| Compound | Symmetry | System | Functional | Remark | Result |
|---|---|---|---|---|---|
| amorphous InGaZnO4 (cooled at 3 K/ps) | - | O atom (neighbours Ga at 1.82 Å (which has 4 O), Zn at 1.91 Å (4 O), Ga at 1.92 Å (4 O); 2.49 Å from the defect) at interstitial H (charge -1; as H on metal; nearest metals Zn at 1.7 Å, Ga at 1.8 Å, Ga at 3.0 Å, Zn at 3.3 Å and Ga at 3.3 Å) | r2SCAN ΔSCF | not checked against measurements; a learned potential made the glass; usually not the lowest form at this charge; includes a lasting rearrangement of the glass; without the cell's charged background, about 0.2 eV higher per unit of positive charge | XPS chemical shift ΔE_b of the O 1s level relative to its mean in the defect-free film -0.05 eV |
| baddeleyite-type hafnium oxide | - | substitutional Rh impurity at the Hf site, charge -1, atom: O with 3 Hf at 2.06 to 2.11 Å, 2.8 Å from the defect | PBEsol ΔSCF on r2SCAN geometries | such values missed their lab check | ΔE_B(O 1s) relative to the same site in the perfect lattice -0.90 eV; ΔE_B(O 1s) relative to the perfect-crystal O site average -0.66 eV |
| In-Ga-Zn oxide (amorphous, 2:1:1 metal atomic ratio) | - | O atom (of a hydroxyl; neighbours Zn at 1.97 Å (which has 4 O), In at 2.23 Å (6 O), In at 2.30 Å (5 O); H at 0.987 Å; 0.99 Å from the defect) at interstitial H (charge -1; as a hydroxyl; nearest metals Zn at 2.5 Å, Ga at 2.8 Å, In at 2.8 Å, In at 3.0 Å and In at 3.0 Å) | LAK ΔSCF on r2SCAN geometries | a learned potential made the glass; it may ionize in a larger cell; metals trap two of the electrons, and in HSE06 such forms are almost never as stable as charge +1; without the cell's charged background, about 0.2 eV higher per unit of positive charge | XPS chemical shift ΔE_b of the O 1s level relative to its mean in the defect-free film 0.70 eV |
| tetragonal germanium dioxide | - | complex formed by a vacancy on the O sublattice and a vacancy on the O sublattice, charge +2, atom: O with 3 Ge at 1.76 to 1.87 Å, 3.9 Å from the defect | HSE06 ΔSCF on r2SCAN geometries | such values missed their lab check | ΔBE(O 1s) vs. defect-free bulk 1.17 eV |
| HfO2/SiO2 on Si0.75Ge0.25(001) strained to Si | - | mean line of the regular O atoms inside the amorphous SiO2 on the channel's lower face in a stack | HSE06 ΔSCF | one small model of the interface; the alloy is an ordered stand-in; includes this model's interface dipole | O 1s XPS chemical shift referenced to the mean line in the interior of the amorphous SiO2 above the channel 0.05 eV |
| α-cristobalite SiO2(101) with 2.4 OSiMe3 and 2.4 OH per nm² | - | O atom (in C5H2F6O2; bonded to H and C; donating an H bond to O) of reacted hexafluoroacetylacetone (enol) (turned into C6H5F6O2 (with CH3 from the slab, on Si)), coverage 0.61 per nm² | r2SCAN ΔSCF on r2SCAN+rVV10 geometries | not checked against measurements; one of several forms of this termination; other products may be lower | core-level O 1s binding-energy shift (relative to O bonded to H and C in gaseous Hhfac) -2.14 eV; initial-state part of the O 1s shift (relative to O bonded to H and C in gaseous Hhfac) -1.61 eV; final-state (screening) part of the O 1s shift (relative to O bonded to H and C in gaseous Hhfac) -0.53 eV |
| SiO2-covered Si(001) strained by 1.5% in biaxial compression | - | O atom (bonded to 2 Si at 1.63 to 1.69 Å with an angle of 117°; 3.3 Å from the defect's centre; 0.5 Å into the Si from the interface) at a Si dangling bond (backed by three Si, a model of the Pb1 centre) (charge 0; spin moment 1 μB; 1.0 Å into the Si from the interface) in a stack | PBEsol ΔSCF on HSE06 geometries | atoms' shifts narrowly missed their lab check; one small model of the interface; the mean of any spin-split line; includes this model's interface dipole | ΔE_B(O 1s) referenced to the average line position inside the a-SiO2 layer without the defect -1.63 eV |
| In-Ga-Zn oxide (amorphous, 2:1:2 metal atomic ratio) | - | hydroxyl's O at an O vacancy holding two H (charge +2) | r2SCAN ΔSCF | a learned potential made the glass; without the cell's charged background, about 0.2 eV higher per unit of positive charge; some sites aren't minima in HSE06 | O 1s XPS binding-energy shift from the element's mean in the defect-free film (4-site average) 1.35 eV; O 1s core-level binding energy shift relative to the O average in the defect-free film (minimum over 4 sites) 1.04 eV; ΔBE(O 1s) relative to the O mean in the defect-free film (max of 4 sites) 1.74 eV |
| Si4O5N2/Si(001) interface | - | O atom (bonded to 2 Si at 1.63 to 1.65 Å with an angle of 120°; 5.2 Å from the defect's centre; 1.9 Å into the Si from the interface) at interstitial H (charge 0; spin moment 1 μB; 0.4 Å into the Si from the interface) in a stack | HSE06 ΔSCF | atoms' shifts narrowly missed their lab check; one small model of the interface; the mean of any spin-split line | ΔE_B(O 1s) relative to the same atom in the defect-free system 0.01 eV |
| amorphous Ga2O3 | - | O atom (of a hydroxyl; neighbours Ga at 2.00 Å (which has 6 O), Ga at 2.00 Å (5 O), Ga at 2.32 Å (5 O); H at 1.006 Å; 1.01 Å from the defect) at interstitial H (charge +1; as a hydroxyl; nearest metals Ga at 2.4 Å, Ga at 2.5 Å, Ga at 2.6 Å, Ga at 2.6 Å and Ga at 2.7 Å) | LAK ΔSCF on r2SCAN geometries | a learned potential made the glass; without the cell's charged background, about 0.2 eV higher per unit of positive charge | XPS chemical shift ΔE_b of the O 1s level relative to its mean in the defect-free film 1.20 eV |
| In-Ga-Zn oxide (amorphous, 5:1:3 metal atomic ratio) | - | O atom (neighbours Ga at 1.82 Å (which has 4 O), In at 2.08 Å (5 O), In at 2.18 Å (6 O)), non-defective cell, melt-quench realization 3 | r2SCAN ΔSCF | not checked against measurements; a learned potential made the glass | XPS chemical shift ΔE_b of the O 1s level relative to its mean in the defect-free film -0.02 eV |
| amorphous Ga-Zn-O with Ga:Zn = 1:2 | - | O atom (neighbours Ga at 1.80 Å (which has 4 O), Zn at 2.02 Å (4 O), Zn at 2.02 Å (5 O)), non-defective cell, melt-quench realization 2 | LAK ΔSCF on r2SCAN geometries | not checked against measurements; a learned potential made the glass | XPS chemical shift ΔE_b of the O 1s level relative to its mean in the defect-free film -0.01 eV |
| In-Ga-Zn oxide (amorphous, 2:2:1 metal atomic ratio) | - | O atom (neighbours In at 2.08 Å (which has 6 O), In at 2.13 Å (5 O), In at 2.14 Å (6 O), In at 2.55 Å (6 O); 2.46 Å from the defect) at interstitial H (charge -1; as H on metal; nearest metals In at 1.9 Å, In at 2.0 Å, Ga at 2.8 Å, Ga at 3.0 Å and In at 3.3 Å) | LAK ΔSCF on r2SCAN geometries | not checked against measurements; a learned potential made the glass; usually not the lowest form at this charge; without the cell's charged background, about 0.2 eV higher per unit of positive charge | XPS chemical shift ΔE_b of the O 1s level relative to its mean in the defect-free film -0.81 eV |
| GaN(10-10) fully covered with Ga-NH2 and N-H groups (one NH2 per top Ga, one H per top N) | - | O atom (in ClMoO2; bonded to Mo) of the adsorbed product of the step N-H* + MoO2Cl2 → N-MoO2Cl* + HCl, adsorbed at a surface density of 1.01 × 10¹⁴ per cm² | PBEsol ΔSCF on r2SCAN+rVV10 geometries | not checked against measurements; the product may have lower forms; less sure, as electrons probably drifted into a level that the hole pulls down | O 1s core-level shift (CLS) from the line of O bound to Mo in gas-phase MoO2Cl2 -3.65 eV |
| a-La2O3/a-HfO2 stack | - | O atom (bonded to 3 La at 2.30 to 2.35 Å; 6.3 Å into the amorphous La2O3 from the interface) in a stack | HSE06 ΔSCF | atoms' shifts narrowly missed their lab check; one small model of the interface | E_B − ⟨E_B⟩ for O 1s (average taken inside the amorphous La2O3) -0.26 eV |
| beta-Si3N4 | P63/m | interstitial H next to interstitial O, charge +1, atom: O with 1 H at 0.98 Å and 1 N at 1.49 Å, part of the defect | r2SCAN ΔSCF | such values missed their lab check | O 1s core-level binding energy shift relative to substitutional O on the N site in charge state +1 0.08 eV; O 1s initial-state CLS vs. O_N (q = +1) 0.14 eV; final-state screening term in ΔE_B(O 1s) relative to O_N(q = +1) -0.06 eV |
| In-Ga-Zn oxide (amorphous, 3:1:2 metal atomic ratio) | - | O atom (neighbours Ga at 1.93 Å (which has 5 O), In at 2.13 Å (6 O), In at 2.16 Å (6 O), Zn at 2.31 Å (5 O)), non-defective cell, melt-quench realization 1 | LAK ΔSCF on r2SCAN geometries | not checked against measurements; a learned potential made the glass | XPS chemical shift ΔE_b of the O 1s level relative to its mean in the defect-free film 0.01 eV |
| Si(001)/SiO2/Al2O3 stack | - | mean line of the regular O atoms inside the amorphous SiO2 on the channel's lower face in a stack | PBEsol ΔSCF on HSE06 geometries | one small model of the interface; includes this model's interface dipole | O 1s XPS chemical shift referenced to the mean line in the interior of the amorphous SiO2 above the channel -0.21 eV |
| H-capped Si(111) with H bonded 1:1 to the top-layer Si atoms | - | O atom (in ClMoO2; bonded to Mo; one of 2 alike) of the adsorbed product of the step Si-H* + MoO2Cl2 → Si-MoO2Cl* + HCl, adsorbed at a surface density of 0.87 × 10¹⁴ per cm² | HSE06 ΔSCF on r2SCAN+rVV10 geometries | not checked against measurements; the product may have lower forms; less sure, as electrons probably drifted into a level that the hole pulls down | O 1s core-level shift (CLS) from the line of O bound to Mo in gas-phase MoO2Cl2 -3.12 eV |
| bare Cu(111) | - | O atom (bonded to H and S) of intact adsorbed MeSO3H, coverage 1.14 per nm² | RPBE ΔSCF on r2SCAN+rVV10 geometries | not checked against measurements | core-level O 1s binding-energy shift (relative to O bonded to H and S in gaseous MeSO3H, after adding the adsorbate-free surface's work function) -2.34 eV |
| a-HfO2/a-InGa3Zn2O8 stack | - | O atom (bonded to 1 Ga at 1.90 Å and 2 Hf at 2.01 to 2.05 Å; 0.7 Å into the amorphous HfO2 from the interface) in a stack | PBEsol ΔSCF on HSE06 geometries | atoms' shifts narrowly missed their lab check; one small model of the interface; includes this model's interface dipole | E_B − ⟨E_B⟩ for O 1s (average taken inside the amorphous InGa3Zn2O8) 0.10 eV; initial-state ΔBE(O 1s) vs. mean line in the a-InGa3Zn2O8 interior -0.14 eV; O 1s binding-energy shift due to final-state effects (reference: average line inside the amorphous InGa3Zn2O8 film) 0.24 eV |
| hafnon (hafnium silicate) | - | substitutional Sn impurity at the Hf site, charge 0, atom: O with 1 Si at 1.63 Å, 1 Sn at 2.09 Å and 1 Hf at 2.26 Å, 2.1 Å from the defect | r2SCAN ΔSCF | such values missed their lab check | ΔBE(O 1s) vs. defect-free bulk 0.14 eV; initial-state contribution to the O 1s core-level shift relative to the perfect crystal 0.23 eV; ΔE_B(O 1s) due to final-state effects (vs. the pristine host) -0.09 eV |
| amorphous In-Zn oxide (In:Zn = 5:1) | - | O atom (neighbours In at 2.14 Å (which has 6 O), In at 2.20 Å (5 O), In at 2.21 Å (6 O), In at 2.23 Å (6 O); 3.87 Å from the defect) at interstitial H (charge -1; as H on metal; nearest metals In at 1.9 Å, In at 2.0 Å, In at 2.7 Å, In at 2.9 Å and In at 3.4 Å) | LAK ΔSCF on r2SCAN geometries | not checked against measurements; a learned potential made the glass; usually not the lowest form at this charge; includes a lasting rearrangement of the glass; without the cell's charged background, about 0.2 eV higher per unit of positive charge | XPS chemical shift ΔE_b of the O 1s level relative to its mean in the defect-free film -0.06 eV |
| HfO2/SiO2 on Si(001) | - | O atom (bonded to 2 Si at 1.63 to 1.64 Å with an angle of 158°; 2.6 Å from the defect's centre; 0.1 Å into the Si from the Si/SiO2 interface at the channel's upper face) at interstitial H (charge 0; spin moment 1 μB; 0.2 Å into the Si from the Si/SiO2 interface at the channel's upper face) in a stack | HSE06 ΔSCF | atoms' shifts narrowly missed their lab check; one small model of the interface; the mean of any spin-split line | ΔE_B(O 1s) relative to the same atom in the defect-free system 0.14 eV |
| amorphous HfO2 film with TiN(001) top and bottom electrodes | - | O atom (bonded to 1 Al at 1.86 Å and 2 Hf at 2.02 to 2.14 Å; bonded to the added Al; 2.1 Å into the amorphous HfO2 from the electrode's outer plane) at Al on Ti's site (0.3 Å outside the electrode's outer plane) in a stack | r2SCAN ΔSCF | atoms' shifts narrowly missed their lab check; one small model of the interface; the stack has a lower, rebuilt form; the shift's zero is unsure by a few tenths of an eV | O 1s core-level shift (CLS) referenced to the average binding energy 3 to 5.5 Å from the metal in amorphous HfO2 with the defect absent -0.26 eV |
| bare (100) face of TiN | - | O atom (bonded to Ti of the surface; one of 3 alike) of reacted O3 (split into 3 × O (on Ti)), adsorbed at a surface density of 0.86 × 10¹⁴ per cm² | PBEsol ΔSCF on r2SCAN+rVV10 geometries | not checked against measurements; other products may be lower | shift in the oxygen 1s binding energy with respect to oxygen bonded to oxygen in gaseous O3, once the adsorbate-free surface's work function is added -10.04 eV |
| p(2×1)-O/Mo(110) (0.5 ML, threefold hollow) | - | O atom (in CHO2; bonded to C, and to Mo of the surface; accepting an H bond from O) of reacted HCOOH (split into CHO2 (on Mo) and H (on O)), adsorbed at a surface density of 0.89 × 10¹⁴ per cm² | PBEsol ΔSCF on r2SCAN+rVV10 geometries | not checked against measurements; other products may be lower | O 1s core-level shift (CLS) from O bound to C in gas-phase HCOOH after conversion to the vacuum scale by adding the adsorbate-free surface's work function -1.63 eV |
| bare NiSi(010), in the setting Pnma, whose b is the shortest axis | - | O atom (bonded to Mo, and to Si of the surface) of intact adsorbed MoOCl4, coverage 0.89 per nm² | r2SCAN ΔSCF on r2SCAN+rVV10 geometries | not checked against measurements; the thin slab distorts; the surface is metastable, as it has a lower form; at best metastable, as a reacted form is lower | O 1s core-level shift (CLS) from O bound to Mo in gas-phase MoOCl4 after conversion to the vacuum scale by adding the adsorbate-free surface's work function -3.83 eV; initial-state term of ΔE_B(O 1s) relative to O attached to Mo in MoOCl4 gas, after adding the work function Φ of the adsorbate-free surface -1.64 eV; final-state contribution to the O 1s core-level shift relative to O bonded to Mo in gas-phase MoOCl4, with the work function of the adsorbate-free surface added -2.19 eV |